{"formula": "Mn5Mo", "sg": "C2/m", "xc": "PBEsol", "net magnetization [μB per atom]": 0.8}
{"formula": "Al3Pt2Ru2Ti", "sg": "P4mm", "xc": "PBEsol", "formation energy per atom [eV/atom]": -0.9}